Computed values

formula; symmetry; method; result
Bi2MnF12; P1, #1; r2SCAN+U; "modulus of rigidity 20.1 GPa; Young modulus 49.3 GPa; ν 0.23; density ρ 5.79 g/cm3; bulk modulus (K) 24.1 GPa; universal elastic anisotropy (A_U) 3.5"
MgMnRh2C; P4/mmm, #123; DFT (r2SCAN); "volume-normalised absorption cross-section of a small spherical particle in water over 400–700 nm 14 μm²/μm³; volume-normalised absorption cross-section of a small spherical particle in water over 700–1350 nm 5.2 μm²/μm³"
Pd2Cu2Au3; C2/m, #12; DFT (r2SCAN); product of resistivity and electron mean free path along the least favourable axis 14.0 ×10⁻¹⁶ Ω m²
CNTS; P1, #1; DFT (r2SCAN); "principal component of the electric field gradient at the nickel site 6.70 ×10²¹ V/m²; electric field gradient asymmetry η at the nickel nucleus 0.69; unsigned quadrupole coupling constant (QCC) of Ni 26.3 MHz; maximum nickel nuclear quadrupole resonance (NQR) frequency 14.1 MHz; principal component of the electric field gradient at the tin site 1.01 ×10²¹ V/m²; electric field gradient asymmetry η at the tin nucleus 0.94"
Fe5Co2Ni3; C2/m; DFT (r2SCAN); N(E_F) 0.58 per eV per atom
Mg2Nb2Ir3; R-3m, #166; DFT (r2SCAN); "unscreened Drude ħω_p 3.49 eV; minimum principal-axis bare plasma energy ħω_p,min 3.14 eV; lowest-energy plasmon 15.28 eV; absorptance averaged over the solar spectrum in the opaque limit 50 %; daylight transmission at 10 nm thickness 23 %; hyperbolic bandwidth 0.00 eV"
Fe2Rh3Pd; P4/mmm, #123; DFT (r2SCAN); "unscreened Drude ħω_p 5.28 eV; minimum principal-axis bare plasma energy ħω_p,min 4.12 eV; lowest-energy plasmon 8.57 eV; negative of the ratio of the real to the imaginary part of the permittivity at 633 nm 0.17; absorptance averaged over the solar spectrum in the opaque limit 35 %; daylight transmission at 10 nm thickness 16 %"
PdSnF6; P-31c, #163; DFT (r2SCAN); "bulk/shear modulus ratio 1.79; speed of sound (longitudinal) 3.76 km/s; transverse acoustic velocity 2.13 km/s; v_m 2.37 km/s; Debye temperature 295 K; minimum lattice thermal conductivity κ_min 0.78 W/mK"
K2TeS4; C2/m; r2SCAN+rVV10; electron effective mass m* 1.00 mₑ
Na2PuCuSb2; Pmc21, #26; r2SCAN+rVV10; average volume per atom 24.9 Å³ per atom
YRh2Ge2; I4/mmm, #139; DFT (r2SCAN); "volume-normalised absorption cross-section of a small spherical particle in water over 400–700 nm 19 μm²/μm³; volume-normalised absorption cross-section of a small spherical particle in water over 700–1350 nm 5.5 μm²/μm³"
RbAlS3; Cc; r2SCAN+rVV10; "bulk/shear modulus ratio 2.79; speed of sound (longitudinal) 3.35 km/s; transverse acoustic velocity 1.65 km/s; v_m 1.85 km/s; Debye temperature 184 K; minimum lattice thermal conductivity κ_min 0.41 W/mK"
Cs2AgNp3S8; P1, #1; r2SCAN+rVV10; "mean atoms-in-molecules (AIM) basin volume for Cs 39.0 Å^3; mean atoms-in-molecules (AIM) basin volume for Ag 20.0 Å^3; mean atoms-in-molecules (AIM) basin volume for Np 18.8 Å^3; mean atoms-in-molecules (AIM) basin volume for S 31.8 Å^3"
TiCrFeGa; F-43m, #216; DFT (r2SCAN); "stiffness matrix element C11 238 GPa; stiffness matrix element C12 95.8 GPa; stiffness matrix element C44 125 GPa"
Ta2Se3S; P-6m2; r2SCAN+rVV10; "modulus of rigidity 28.6 GPa; Young modulus 72.0 GPa; ν 0.26; density ρ 8.05 g/cm3; bulk modulus (K) 39.0 GPa; universal elastic anisotropy (A_U) 5.7"
Li2NdDyO2Se2; P4mm, #99; DFT (r2SCAN); "Dy–O nearest-neighbor distance 2.24 Å; Nd–O nearest-neighbor distance 2.33 Å; Li–Se nearest-neighbor distance 2.52 Å"
graţianite (Bi2MnS4); -; DFT (r2SCAN); "bulk/shear modulus ratio 2.45; speed of sound (longitudinal) 2.96 km/s; transverse acoustic velocity 1.52 km/s; v_m 1.70 km/s; Debye temperature 176 K; minimum lattice thermal conductivity κ_min 0.40 W/mK"
double perovskite LiBa2ReO6; -; DFT (r2SCAN); "stiffness matrix element C11 133 GPa; stiffness matrix element C12 75.0 GPa; stiffness matrix element C44 69.3 GPa"
BaMgBr4; I41/a, #88; r2SCAN+rVV10; average volume per atom 33.2 Å³ per atom
Cs2MgPu2Se6; C2/m; r2SCAN+rVV10; "calculated direct band gap 0.49 eV; calculated E_gap with SO coupling 0.34 eV"
Pb(AsF6)F; P-1, #2; r2SCAN+rVV10; energy separation between the two highest valence bands 0.52 eV
TmPaN2Se; I4mm, #107; DFT (r2SCAN); average volume per atom 18.0 Å³ per atom
Zr4TcZn3; P4/mmm, #123; DFT (r2SCAN); "CIELAB lightness 79; CIE a* -1; CIELAB b* (+ yellow, − blue) 2; chroma (C*_ab) 3"
Sc4GaTe3; P2/c, #13; DFT (r2SCAN); "Te 5s PDOS per atom integrated over occupied states 1.7; tellurium 5s band centre (filled states only, Fermi level at zero) -12.49 eV; Te 5p PDOS per atom integrated over occupied states 4.7; tellurium 5p band centre (filled states only, Fermi level at zero) -4.11 eV"